Calculated properties

formula & system & functional & remark & mean length of the stretching bonds [Å] & Cartesian force constant between the bond's two atoms (along the bond) [eV/Å²] & share of the named motion in the band [%] \\
\hline
α-cristobalite SiO2(101) with 4.9 single silanols per nm² & band of the N-C stretch of CH3 bonded to N (one mode per cell) at the reacting site after the step O-HfCl3* + MeNH2 → O-HfCl2(NHMe)* + HCl (earlier: HfCl4 binds at O-H and loses Cl as HCl), 1.6 nm² cell & r2SCAN+rVV10 & the product may have lower forms & 1.470 & 19.0 & 73 \\